Computed values

Crystal, Space group, Functional, Result
InRu2Sc, "Fm-3m, #225", r2SCAN, magnetic moment per atom 0.10 μB/atom
CsPb2F5, P-3m1, HSE06, theoretical band-gap energy 5.08 eV